PBE0-D3(BJ)/SMD//B3LYP-D4 with no outer waters run on aqueous conversion of [TaO(OH)4(H2O)]⁻ (distorted octahedral, singlet) to [Ta(OH)6]⁻ (octahedral, singlet), stoichiometry completed with H₂O(l) (remark: not checked against measurements) finished: standard-state Gibbs free energy change (25 °C) = 0.2 kJ/mol
LC-ωPBE-D3(BJ)/SMD//B3LYP-D4 with no outer waters run on aqueous conversion of [Nb(C4H4O6)(OH)3(H2O)] (distorted octahedral, singlet, ligand bound by 1 alcohol O and 1 carboxyl O, protonated at alcohol O and carboxyl O) to [NbO(C4H4O6)(OH)(H2O)2] (octahedral, singlet, ligand bound by 1 alcohol O and 1 carboxyl O, protonated at alcohol O and carboxyl O), balanced by liquid water; ligand, in any protonation state: L-tartrate (remark: not checked against measurements) finished: standard-state Gibbs free energy change (25 °C) = 7.4 kJ/mol